Relaxed structures from a DFT study of the reaction O-H* + SiH2Cl2 → O-SiH2Cl* + HCl (first ligand exchange) on chlorinated α-Al2O3(0001), with 5.1 terminal Cl and 5.1 bridging OH per nm²

They can include metastable forms, forms that only their symmetry keeps from distorting, and reference structures, such as a clean host or a free molecule. Many lattices were held, and may come from another functional. Learned potentials proposed many of the starting structures, and made any amorphous part.

A slab (56 Al, 16 Cl, 16 H, 84 O and 1 Si atoms), relaxed in r2SCAN+rVV10 with the first 49 atoms held:
173
Lattice="12.5758 0 0 -6.2879 10.891 0 0 0 30" pbc="T T F"
Cl 7.958 1.451 6
Cl 3.473 2.996 6
Cl -1.035 4.543 6
Cl 7.07 6.114 6
Cl 2.557 7.667 6
Cl -1.926 9.218 6
Cl 6.163 10.778 6
H 1.761 1.189 7.833
H 9.84 2.75 7.829
H 5.354 4.301 7.833
H 0.86 5.86 7.831
H -3.632 7.416 7.831
H 4.453 8.972 7.831
H -0.038 10.528 7.832
Al 7.937 1.525 8.087
Al 3.446 3.079 8.087
Al -1.046 4.635 8.087
Al 7.04 6.192 8.087
Al 2.547 7.748 8.087
Al -1.944 9.303 8.087
Al 6.141 10.86 8.087
O 1.212 1.088 8.631
O 9.296 2.645 8.631
O 4.805 4.2 8.631
O 0.312 5.756 8.629
O -4.177 7.312 8.631
O 3.905 8.868 8.629
O -0.585 10.424 8.63
O 10.987 0.624 8.8
O 3.785 1.535 8.829
O 6.496 2.179 8.801
O -0.706 3.09 8.828
O 2.005 3.735 8.8
O 7.377 4.646 8.828
O -2.487 5.291 8.801
O 2.886 6.202 8.827
O 5.598 6.847 8.8
O -1.605 7.758 8.828
O 1.106 8.403 8.801
O 6.479 9.314 8.828
O -3.385 9.959 8.801
O 1.988 10.87 8.827
Al 5.338 1.126 9.641
Al 0.847 2.682 9.64
Al 8.931 4.238 9.641
Al 4.44 5.794 9.639
Al -0.051 7.349 9.64
Al -4.543 8.906 9.64
Al 3.542 10.462 9.64
Al 2.734 0.52 9.983
Al 10.819 2.076 9.983
Al 6.328 3.632 9.987
Al 1.836 5.187 9.983
Al -2.656 6.743 9.983
Al 5.428 8.3 9.981
Al 0.937 9.857 9.984
O 4.31 0.082 10.877
O 6.748 0.552 10.917
O 9.608 0.965 10.924
O -0.181 1.633 10.874
O 2.256 2.1 10.91
O 5.121 2.52 10.928
O 7.898 3.192 10.884
O 10.335 3.658 10.909
O 0.63 4.076 10.917
O 3.413 4.744 10.879
O 5.846 5.213 10.911
O 8.709 5.629 10.925
O -1.082 6.302 10.875
O 1.354 6.771 10.906
O 4.22 7.188 10.917
O 7.001 7.858 10.876
O -3.137 8.323 10.905
O -0.273 8.744 10.92
O 2.509 9.418 10.876
O 4.946 9.883 10.905
O -4.762 10.299 10.917
Al 12.563 0.001 11.729
Al 8.073 1.564 11.748
Al 3.58 3.112 11.74
Al -0.912 4.669 11.73
Al 7.17 6.229 11.736
Al 2.68 7.785 11.727
Al -1.813 9.34 11.728
Al 5.411 1.033 12.244
Al 0.92 2.583 12.236
Al 8.995 4.147 12.246
Al 4.506 5.693 12.238
Al 0.015 7.254 12.238
Al -4.474 8.805 12.236
Al 3.605 10.371 12.236
O -0.619 3.182 13.037
O 2.966 6.294 13.042
O 6.561 9.407 13.043
O 8.358 0.078 13.065
O 11.224 0.489 13.059
O 1.09 0.952 13.097
O 3.874 1.629 13.06
O 6.73 2.051 13.097
O 9.165 2.51 13.1
O 2.245 3.596 13.062
O 4.682 4.065 13.117
O 7.449 4.733 13.067
O -2.251 5.159 13.065
O 0.19 5.62 13.088
O 5.83 6.708 13.061
O 8.267 7.177 13.096
O -1.525 7.843 13.053
O 1.341 8.271 13.06
O 3.776 8.739 13.085
O -3.15 9.818 13.051
O -0.706 10.29 13.094
Al 2.664 0.507 13.996
Al 10.748 2.067 13.979
Al 6.247 3.631 14.023
Al 1.763 5.18 13.986
Al -2.737 6.733 14.01
Al 5.35 8.299 13.977
Al 0.862 9.854 14.001
Al 3.651 3.016 14.342
Al -0.833 4.578 14.319
Al 7.223 6.135 14.331
Al 2.74 7.693 14.314
Al -1.745 9.235 14.314
Al -6.229 10.8 14.325
Al 8.143 1.482 14.356
O -1.992 3.507 15.133
O 0.714 4.16 15.141
O 8.769 5.725 15.141
O 4.297 7.291 15.12
O -0.196 8.833 15.144
O -4.683 10.381 15.149
O 6.989 0.421 15.201
O 9.7 1.05 15.157
O 2.491 1.965 15.181
O 5.205 2.603 15.199
O 6.064 5.093 15.21
O 1.589 6.635 15.161
O -2.901 8.195 15.176
O 5.186 9.747 15.164
O -0.307 1.498 15.341
O 3.273 4.611 15.337
O 6.862 7.731 15.329
O 2.375 9.277 15.344
O -2.132 10.836 15.278
O 7.822 3.079 15.429
O -1.205 6.149 15.364
Al 5.519 1.027 15.893
Al 1.046 2.618 15.888
Al 9.198 4.217 15.894
Al 4.601 5.759 15.884
Al 0.145 7.284 15.884
Al -4.349 8.835 15.887
Al 3.742 10.386 15.878
H 11.71 1.395 16.132
H 2.712 4.528 16.131
H 6.308 7.645 16.127
H -2.637 10.716 16.105
H 7.246 3.014 16.221
H -1.677 5.941 16.207
H 1.842 9.148 16.151
Cl 5.254 0.658 17.948
Cl 9.861 4.672 17.851
Cl 4.317 5.989 17.945
Cl 1.018 2.709 17.976
Cl 0.23 7.412 17.967
Cl -4.436 8.854 17.974
Cl 3.753 10.418 17.97
Cl 6.654 3.718 18.344
H 8.532 1.696 19.145
Si 7.559 2.568 19.818
H 6.485 1.866 20.532
Cl 8.506 3.806 21.115

A slab (56 Al, 16 Cl, 16 H, 84 O and 1 Si atoms), relaxed in r2SCAN+rVV10 with the first 49 atoms held:
173
Lattice="12.5758 0 0 -6.2879 10.891 0 0 0 30" pbc="T T F"
Cl 7.958 1.451 6
Cl 3.473 2.996 6
Cl -1.035 4.543 6
Cl 7.07 6.114 6
Cl 2.557 7.667 6
Cl -1.926 9.218 6
Cl 6.163 10.778 6.001
H 1.761 1.189 7.833
H 9.84 2.75 7.829
H 5.354 4.301 7.833
H 0.86 5.86 7.831
H -3.632 7.416 7.831
H 4.453 8.972 7.831
H -0.038 10.528 7.832
Al 7.937 1.525 8.087
Al 3.446 3.079 8.087
Al -1.046 4.635 8.087
Al 7.04 6.192 8.087
Al 2.547 7.748 8.087
Al -1.944 9.303 8.087
Al 6.141 10.86 8.087
O 1.212 1.088 8.631
O 9.296 2.645 8.631
O 4.805 4.2 8.631
O 0.312 5.756 8.629
O -4.177 7.312 8.631
O 3.905 8.868 8.629
O -0.585 10.424 8.63
O 10.987 0.624 8.8
O 3.785 1.535 8.829
O 6.496 2.179 8.801
O -0.706 3.09 8.828
O 2.005 3.735 8.8
O 7.378 4.646 8.828
O -2.487 5.291 8.801
O 2.886 6.202 8.827
O 5.598 6.847 8.8
O -1.605 7.758 8.828
O 1.106 8.403 8.801
O 6.479 9.314 8.828
O -3.385 9.958 8.801
O 1.988 10.87 8.827
Al 5.338 1.126 9.641
Al 0.847 2.682 9.64
Al 8.931 4.238 9.641
Al 4.44 5.794 9.639
Al -0.051 7.35 9.64
Al -4.543 8.906 9.64
Al 3.542 10.462 9.64
Al 2.734 0.52 9.984
Al 10.818 2.076 9.983
Al 6.327 3.632 9.985
Al 1.836 5.188 9.984
Al -2.656 6.743 9.983
Al 5.429 8.299 9.983
Al 0.937 9.856 9.984
O 4.308 0.08 10.878
O 6.745 0.547 10.911
O 9.609 0.964 10.922
O -0.183 1.635 10.877
O 2.254 2.102 10.91
O 5.119 2.519 10.923
O 7.901 3.191 10.879
O 10.338 3.658 10.91
O 0.628 4.076 10.921
O 3.41 4.747 10.877
O 5.846 5.214 10.909
O 8.711 5.631 10.921
O -1.081 6.303 10.877
O 1.355 6.77 10.909
O 4.219 7.187 10.92
O 7.003 7.859 10.876
O -3.137 8.326 10.908
O -0.271 8.744 10.921
O 2.511 9.416 10.877
O 4.948 9.882 10.908
O -4.763 10.299 10.92
Al 12.562 0.004 11.733
Al 8.071 1.56 11.737
Al 3.579 3.115 11.735
Al -0.911 4.671 11.735
Al 7.172 6.227 11.733
Al 2.68 7.784 11.734
Al -1.812 9.339 11.733
Al 5.407 1.031 12.24
Al 0.917 2.586 12.24
Al 9 4.143 12.24
Al 4.507 5.698 12.238
Al 0.016 7.254 12.239
Al -4.475 8.809 12.238
Al 3.609 10.366 12.239
O 8.358 0.072 13.056
O 11.223 0.488 13.063
O 1.087 0.954 13.097
O 3.868 1.627 13.054
O 6.733 2.045 13.069
O 9.17 2.511 13.101
O -0.623 3.182 13.052
O 2.242 3.6 13.065
O 4.678 4.067 13.098
O 7.458 4.737 13.052
O -2.25 5.156 13.064
O 0.188 5.622 13.097
O 2.968 6.294 13.052
O 5.833 6.712 13.063
O 8.271 7.178 13.095
O -1.523 7.848 13.052
O 1.342 8.268 13.064
O 3.78 8.734 13.097
O 6.561 9.405 13.051
O -3.149 9.823 13.061
O -0.71 10.29 13.098
Al 2.66 0.512 13.997
Al 10.745 2.069 13.996
Al 6.25 3.628 13.994
Al 1.761 5.181 13.996
Al -2.732 6.737 13.995
Al 5.353 8.293 13.995
Al 0.862 9.85 13.998
Al 8.139 1.468 14.335
Al 3.647 3.021 14.331
Al -0.842 4.577 14.329
Al 7.238 6.134 14.327
Al 2.748 7.688 14.329
Al -1.743 9.242 14.326
Al -6.233 10.8 14.327
O 8.789 5.721 15.142
O 4.301 7.277 15.15
O -0.192 8.832 15.149
O -4.683 10.387 15.149
O 6.982 0.415 15.182
O 9.692 1.052 15.154
O 2.491 1.969 15.178
O 5.202 2.61 15.153
O -1.999 3.523 15.173
O 0.709 4.164 15.15
O 6.083 5.081 15.176
O 1.591 6.637 15.175
O -2.901 8.192 15.174
O 5.185 9.748 15.174
O -0.314 1.501 15.339
O 3.28 4.614 15.343
O -1.212 6.167 15.348
O 6.871 7.726 15.34
O 2.379 9.281 15.343
O -2.116 10.836 15.33
O 7.778 3.061 15.361
Al 5.53 1.059 15.885
Al 1.045 2.618 15.89
Al 9.139 4.184 15.887
Al 4.638 5.732 15.891
Al 0.146 7.287 15.891
Al -4.344 8.841 15.89
Al 3.741 10.394 15.888
H 11.717 1.395 16.14
H 7.211 2.967 16.148
H 2.735 4.509 16.144
H 6.324 7.622 16.141
H 1.835 9.172 16.145
H -2.652 10.729 16.138
H -1.75 6.051 16.154
Cl 5.434 1.081 17.97
Cl 0.999 2.677 17.975
Cl 9.199 4.342 17.969
Cl 4.61 5.792 17.975
Cl 0.13 7.368 17.976
Cl -4.372 8.903 17.975
Cl 3.723 10.439 17.976
H 8.262 1.693 19.367
Cl 6.466 3.589 20.562
Si 7.786 2.041 20.714
Cl 6.862 0.405 21.507
H 8.879 2.448 21.613

A slab (56 Al, 15 Cl, 15 H, 84 O and 1 Si atoms), relaxed in r2SCAN+rVV10 with the first 49 atoms held:
171
Lattice="12.5758 0 0 -6.2879 10.891 0 0 0 30" pbc="T T F"
Cl 7.958 1.451 6
Cl 3.473 2.996 6
Cl -1.035 4.543 6
Cl 7.07 6.114 6
Cl 2.557 7.667 6
Cl -1.926 9.218 6
Cl 6.163 10.778 6
H 1.761 1.189 7.833
H 9.84 2.75 7.829
H 5.354 4.301 7.833
H 0.86 5.86 7.831
H -3.632 7.416 7.831
H 4.453 8.972 7.831
H -0.038 10.528 7.832
Al 7.937 1.525 8.087
Al 3.446 3.079 8.087
Al -1.046 4.635 8.087
Al 7.04 6.192 8.087
Al 2.547 7.748 8.087
Al -1.944 9.303 8.087
Al 6.141 10.86 8.087
O 1.212 1.088 8.631
O 9.296 2.645 8.631
O 4.805 4.2 8.631
O 0.312 5.756 8.629
O -4.177 7.312 8.631
O 3.905 8.868 8.629
O -0.585 10.424 8.63
O 10.987 0.624 8.8
O 3.785 1.535 8.829
O 6.496 2.179 8.801
O -0.706 3.09 8.828
O 2.005 3.735 8.8
O 7.377 4.646 8.828
O -2.487 5.291 8.801
O 2.886 6.202 8.827
O 5.598 6.847 8.8
O -1.605 7.758 8.828
O 1.106 8.403 8.801
O 6.479 9.314 8.828
O -3.385 9.959 8.801
O 1.988 10.87 8.827
Al 5.338 1.126 9.641
Al 0.847 2.682 9.64
Al 8.931 4.238 9.641
Al 4.44 5.794 9.639
Al -0.051 7.349 9.64
Al -4.543 8.906 9.64
Al 3.542 10.462 9.64
Al 2.733 0.522 9.98
Al 10.819 2.08 9.987
Al 6.327 3.63 9.981
Al 1.836 5.187 9.988
Al -2.65 6.74 9.987
Al 5.425 8.3 9.979
Al 0.939 9.854 9.983
O 4.307 0.076 10.87
O 6.745 0.542 10.9
O 9.61 0.966 10.916
O -0.186 1.644 10.882
O 2.25 2.103 10.907
O 5.119 2.518 10.913
O 7.905 3.195 10.871
O 10.345 3.67 10.929
O 0.627 4.079 10.939
O 3.41 4.744 10.875
O 5.845 5.212 10.903
O 8.718 5.633 10.93
O -1.079 6.296 10.894
O 1.353 6.763 10.918
O 4.219 7.186 10.916
O 7 7.859 10.869
O -3.138 8.324 10.905
O -0.271 8.737 10.922
O 2.512 9.413 10.873
O 4.947 9.885 10.904
O -4.765 10.302 10.918
Al 12.557 0.01 11.731
Al 8.07 1.561 11.723
Al 3.582 3.109 11.728
Al 7.163 6.225 11.725
Al 2.683 7.782 11.735
Al -1.81 9.339 11.722
Al -0.905 4.67 11.781
Al 5.411 1.021 12.231
Al 0.914 2.593 12.248
Al 9.004 4.146 12.246
Al 4.505 5.689 12.237
Al -4.486 8.82 12.219
Al 3.612 10.367 12.238
Al 0.019 7.25 12.255
O 8.357 0.063 13.044
O 3.87 1.617 13.032
O 6.733 2.033 13.039
O 7.459 4.744 13.044
O 6.559 9.41 13.036
O -3.15 9.811 13.05
O 11.225 0.497 13.06
O 1.088 0.955 13.095
O 9.176 2.512 13.082
O -0.618 3.201 13.09
O 2.246 3.597 13.068
O 4.686 4.056 13.088
O -2.241 5.182 13.123
O 2.976 6.288 13.051
O 5.827 6.707 13.056
O 8.238 7.19 13.078
O -1.54 7.826 13.05
O 1.351 8.262 13.065
O 3.788 8.729 13.084
O -0.711 10.278 13.083
O 0.184 5.633 13.168
Al -2.808 6.764 13.948
Al 2.669 0.499 13.975
Al 10.738 2.083 14.002
Al 6.261 3.611 13.991
Al 1.785 5.173 14.019
Al 5.358 8.294 13.982
Al 0.867 9.84 14.004
Al 8.133 1.455 14.306
Al 3.661 3.006 14.315
Al 7.214 6.129 14.324
Al 2.773 7.694 14.329
Al -1.747 9.231 14.311
Al -6.23 10.797 14.321
Al -0.815 4.603 14.435
O 9.682 1.059 15.129
O 5.204 2.591 15.136
O 8.787 5.744 15.141
O 4.323 7.271 15.148
O -0.21 8.801 15.096
O -4.671 10.371 15.129
O 6.978 0.407 15.17
O 2.522 1.935 15.155
O 7.748 3.059 15.239
O -2.026 3.54 15.199
O 0.75 4.105 15.191
O 6.078 5.072 15.174
O 1.64 6.624 15.182
O -2.891 8.166 15.168
O 5.186 9.743 15.153
O 3.295 4.592 15.336
O 6.871 7.726 15.327
O 2.402 9.278 15.348
O -2.105 10.815 15.322
O -0.312 1.482 15.366
Al 5.534 1.05 15.888
Al 1.088 2.544 15.896
Al 9.077 4.191 15.871
Al 4.638 5.723 15.893
O -0.939 6.009 15.919
Al 0.268 7.37 15.945
Al -4.339 8.829 15.881
Al 3.747 10.408 15.869
H 7.267 2.962 16.086
H 2.756 4.468 16.139
H 6.31 7.642 16.119
H -2.656 10.729 16.122
H 11.744 1.319 16.178
H 1.923 9.076 16.208
H -1.366 4.012 17.523
Si -0.847 5.374 17.513
Cl 0.968 8.225 17.79
Cl 8.483 3.955 17.886
H 0.569 5.459 17.894
Cl 3.958 10.656 17.936
Cl 5.391 1.091 17.969
Cl 1.214 2.497 17.986
Cl 4.573 5.762 17.98
Cl -4.483 8.948 17.961
Cl -1.957 6.57 18.703

A slab (56 Al, 15 Cl, 15 H, 84 O and 1 Si atoms), relaxed in r2SCAN+rVV10 with the first 49 atoms held:
171
Lattice="12.5758 0 0 -6.2879 10.891 0 0 0 30" pbc="T T F"
Cl 7.958 1.451 6
Cl 3.473 2.996 6
Cl -1.035 4.543 6
Cl 7.07 6.114 6
Cl 2.557 7.667 6
Cl -1.926 9.218 6
Cl 6.163 10.778 6
H 1.761 1.189 7.833
H 9.84 2.75 7.829
H 5.354 4.301 7.833
H 0.86 5.86 7.831
H -3.632 7.416 7.831
H 4.453 8.972 7.831
H -0.038 10.528 7.832
Al 7.937 1.525 8.087
Al 3.446 3.079 8.087
Al -1.046 4.635 8.087
Al 7.04 6.192 8.087
Al 2.547 7.748 8.087
Al -1.944 9.303 8.087
Al 6.141 10.86 8.087
O 1.212 1.088 8.631
O 9.296 2.645 8.631
O 4.805 4.2 8.631
O 0.312 5.756 8.629
O -4.177 7.312 8.631
O 3.905 8.868 8.629
O -0.585 10.424 8.63
O 10.987 0.624 8.8
O 3.785 1.535 8.829
O 6.496 2.179 8.801
O -0.706 3.09 8.828
O 2.005 3.735 8.8
O 7.377 4.646 8.828
O -2.487 5.291 8.801
O 2.886 6.202 8.827
O 5.598 6.847 8.8
O -1.605 7.758 8.828
O 1.106 8.403 8.801
O 6.479 9.314 8.828
O -3.385 9.959 8.801
O 1.988 10.87 8.827
Al 5.338 1.126 9.641
Al 0.847 2.682 9.64
Al 8.931 4.238 9.641
Al 4.44 5.794 9.639
Al -0.051 7.349 9.64
Al -4.543 8.906 9.64
Al 3.542 10.462 9.64
Al 2.733 0.523 9.98
Al 10.818 2.08 9.987
Al 6.327 3.63 9.982
Al 1.836 5.186 9.989
Al -2.65 6.74 9.986
Al 5.424 8.301 9.977
Al 0.939 9.855 9.982
O 4.306 0.078 10.868
O 6.745 0.546 10.902
O 9.609 0.967 10.915
O -0.185 1.645 10.881
O 2.252 2.104 10.91
O 5.12 2.519 10.917
O 7.905 3.193 10.873
O 10.344 3.667 10.929
O 0.629 4.08 10.943
O 3.41 4.744 10.878
O 5.843 5.212 10.904
O 8.717 5.633 10.928
O -1.075 6.291 10.894
O 1.353 6.76 10.92
O 4.218 7.185 10.918
O 6.996 7.861 10.865
O -3.141 8.327 10.899
O -0.269 8.739 10.916
O 2.512 9.413 10.872
O 4.946 9.884 10.902
O -4.767 10.303 10.918
Al 12.552 0.012 11.728
Al 8.072 1.56 11.729
Al 3.583 3.111 11.735
Al 7.161 6.228 11.719
Al 2.682 7.782 11.735
Al -1.808 9.338 11.714
Al -0.906 4.664 11.784
Al 5.412 1.026 12.233
Al 9.004 4.143 12.246
Al 4.501 5.692 12.24
Al -4.49 8.828 12.214
Al 3.61 10.366 12.236
Al 0.918 2.592 12.252
Al 0.023 7.245 12.255
O 8.357 0.068 13.042
O 3.873 1.62 13.039
O 7.459 4.743 13.041
O -1.545 7.829 13.021
O 6.555 9.406 13.038
O -3.15 9.815 13.049
O 11.222 0.492 13.051
O 1.092 0.952 13.094
O 6.736 2.04 13.05
O 9.177 2.515 13.093
O -0.615 3.201 13.089
O 2.249 3.599 13.079
O 4.684 4.06 13.095
O -2.236 5.179 13.114
O 2.972 6.287 13.06
O 5.825 6.709 13.057
O 8.23 7.195 13.06
O 1.354 8.262 13.054
O 3.785 8.732 13.087
O -0.712 10.281 13.075
O 0.185 5.633 13.195
Al -2.812 6.766 13.903
Al 2.671 0.5 13.98
Al 10.745 2.074 14.007
Al 6.261 3.615 13.992
Al 1.792 5.174 14.04
Al 5.352 8.295 13.988
Al 0.866 9.839 13.989
Al 8.135 1.459 14.319
Al 3.661 3.014 14.328
Al 7.214 6.135 14.315
Al 2.763 7.696 14.332
Al -1.745 9.23 14.296
Al 6.346 10.787 14.315
Al -0.792 4.579 14.449
O 9.681 1.054 15.137
O 5.209 2.595 15.139
O 8.795 5.755 15.105
O 4.316 7.275 15.143
O -2.876 8.149 15.138
O -0.209 8.776 15.053
O -4.671 10.361 15.133
O 6.975 0.4 15.162
O 2.537 1.93 15.166
O -2.021 3.542 15.201
O 0.769 4.063 15.208
O 6.084 5.072 15.167
O 1.632 6.638 15.2
O 5.182 9.746 15.161
O -0.336 1.484 15.3
O 7.766 3.064 15.294
O 6.878 7.724 15.339
O 2.385 9.28 15.347
O -2.095 10.804 15.34
O 3.299 4.608 15.372
Al 5.539 1.051 15.889
Al 1.086 2.487 15.913
Al 9.097 4.225 15.863
Al 4.655 5.738 15.897
Al -4.314 8.814 15.874
Al 3.737 10.401 15.88
O -0.87 5.955 16.036
Al 0.251 7.379 15.972
H 11.76 1.318 16.135
H 7.249 2.964 16.117
H 6.331 7.617 16.14
H -2.652 10.708 16.135
H 2.71 4.538 16.15
H 1.875 9.126 16.192
H -1.11 3.853 17.52
Si -0.705 5.252 17.582
Cl 0.71 8.396 17.803
Cl 1.017 1.919 17.936
Cl 8.687 4.231 17.926
Cl 5.507 1.161 17.972
Cl 4.779 5.899 17.975
Cl -4.253 8.87 17.959
Cl 3.838 10.571 17.959
Cl 1.282 5.229 18.145
H -1.413 6.108 18.538

A slab (56 Al, 15 Cl, 15 H, 84 O and 1 Si atoms), relaxed in r2SCAN+rVV10 with the first 49 atoms held:
171
Lattice="12.5758 0 0 -6.2879 10.891 0 0 0 30" pbc="T T F"
Cl 7.958 1.451 6
Cl 3.473 2.996 6
Cl -1.035 4.543 6
Cl 7.07 6.114 6
Cl 2.557 7.667 6
Cl -1.926 9.218 6
Cl 6.163 10.778 6.001
H 1.761 1.189 7.833
H 9.84 2.75 7.829
H 5.354 4.301 7.833
H 0.86 5.86 7.831
H -3.632 7.416 7.831
H 4.453 8.972 7.831
H -0.038 10.528 7.832
Al 7.937 1.525 8.087
Al 3.446 3.079 8.087
Al -1.046 4.635 8.087
Al 7.04 6.192 8.087
Al 2.547 7.748 8.087
Al -1.944 9.303 8.087
Al 6.141 10.86 8.087
O 1.212 1.088 8.631
O 9.296 2.645 8.631
O 4.805 4.2 8.631
O 0.312 5.756 8.629
O -4.177 7.312 8.631
O 3.905 8.868 8.629
O -0.585 10.424 8.63
O 10.987 0.624 8.8
O 3.785 1.535 8.829
O 6.496 2.179 8.801
O -0.706 3.09 8.828
O 2.005 3.735 8.8
O 7.378 4.646 8.828
O -2.487 5.291 8.801
O 2.886 6.202 8.827
O 5.598 6.847 8.8
O -1.605 7.758 8.828
O 1.106 8.403 8.801
O 6.479 9.314 8.828
O -3.385 9.958 8.801
O 1.988 10.87 8.827
Al 5.338 1.126 9.641
Al 0.847 2.682 9.64
Al 8.931 4.238 9.641
Al 4.44 5.794 9.639
Al -0.051 7.35 9.64
Al -4.543 8.906 9.64
Al 3.542 10.462 9.64
Al 2.733 0.522 9.981
Al 10.818 2.081 9.987
Al 6.326 3.63 9.98
Al 1.835 5.187 9.987
Al -2.65 6.74 9.988
Al 5.426 8.3 9.979
Al 0.938 9.854 9.983
O 4.307 0.076 10.875
O 6.744 0.541 10.901
O 9.609 0.967 10.917
O -0.187 1.644 10.882
O 2.25 2.102 10.906
O 5.118 2.517 10.914
O 7.905 3.192 10.87
O 10.345 3.669 10.929
O 0.626 4.079 10.936
O 3.411 4.742 10.873
O 5.844 5.212 10.901
O 8.718 5.633 10.928
O -1.081 6.299 10.895
O 1.352 6.766 10.914
O 4.221 7.187 10.912
O 7.002 7.858 10.871
O -3.136 8.324 10.91
O -0.273 8.738 10.925
O 2.512 9.414 10.872
O 4.948 9.887 10.904
O -4.763 10.3 10.918
Al 12.56 0.01 11.729
Al 8.068 1.561 11.722
Al 3.58 3.108 11.729
Al 7.166 6.223 11.722
Al 2.683 7.782 11.727
Al -1.811 9.339 11.733
Al -0.905 4.672 11.784
Al 5.408 1.018 12.234
Al 0.908 2.594 12.247
Al 9.003 4.146 12.245
Al 4.508 5.689 12.232
Al -4.482 8.816 12.225
Al 3.613 10.37 12.237
Al 0.017 7.254 12.253
O 8.359 0.064 13.047
O 3.868 1.619 13.038
O 6.731 2.032 13.037
O 7.451 4.74 13.031
O 2.978 6.29 13.034
O 6.561 9.41 13.038
O 11.224 0.5 13.06
O 1.086 0.956 13.089
O 9.179 2.518 13.092
O -0.618 3.205 13.094
O 2.243 3.599 13.064
O 4.681 4.056 13.089
O -2.245 5.175 13.121
O 0.178 5.634 13.149
O 5.83 6.71 13.053
O 8.248 7.185 13.087
O -1.535 7.831 13.069
O 1.349 8.268 13.065
O 3.791 8.731 13.076
O -3.152 9.81 13.062
O -0.711 10.277 13.095
Al 2.663 0.509 13.982
Al 10.747 2.091 14.012
Al 6.255 3.607 13.986
Al 1.777 5.173 13.993
Al -2.791 6.749 13.965
Al 5.359 8.298 13.977
Al 0.87 9.842 14.017
Al 8.136 1.454 14.303
Al 3.654 3.012 14.323
Al 7.211 6.123 14.313
Al 2.778 7.694 14.31
Al -1.744 9.228 14.328
Al -6.238 10.809 14.315
Al -0.828 4.628 14.446
O 9.684 1.064 15.135
O 5.197 2.59 15.142
O 8.772 5.698 15.122
O 1.64 6.615 15.139
O 4.322 7.272 15.138
O -0.2 8.825 15.14
O -4.686 10.388 15.133
O 6.981 0.415 15.172
O 2.498 1.954 15.157
O 7.732 3.053 15.23
O -2.002 3.548 15.232
O 0.739 4.151 15.19
O 6.074 5.069 15.166
O -2.913 8.167 15.184
O 5.19 9.746 15.152
O 3.295 4.599 15.342
O 6.871 7.719 15.338
O 2.412 9.276 15.34
O -2.119 10.82 15.323
O -0.318 1.498 15.351
O -1.088 6.175 15.762
Al 5.529 1.046 15.886
Al 1.064 2.586 15.898
Al 9.073 4.144 15.873
Al 4.639 5.727 15.888
Al 0.307 7.365 15.936
Al -4.365 8.85 15.875
Al 3.751 10.411 15.872
H 7.256 2.94 16.077
H 2.73 4.495 16.129
H 6.291 7.631 16.117
H -2.66 10.737 16.13
H 11.742 1.347 16.168
H 1.979 9.032 16.213
H -3.245 6.217 17.336
Si -1.816 6.458 17.296
H -1.45 7.86 17.551
Cl 1.223 7.989 17.784
Cl 8.595 3.727 17.894
Cl 3.954 10.609 17.943
Cl 5.38 1.028 17.969
Cl 1.141 2.5 17.983
Cl 4.65 5.807 17.974
Cl -4.404 8.968 17.966
Cl -0.881 5.256 18.622
